Simulation summary

Nb₂Pt₉Zn (P4/mmm, tetragonal) by r2SCAN → real part of the dielectric function at 633 nm 15, imaginary part of the dielectric function at 633 nm 36
Ga₈Y₃Zn₃ (Immm, orthorhombic) by r2SCAN → real part of the dielectric function at 633 nm -0.93, imaginary part of the dielectric function at 633 nm 28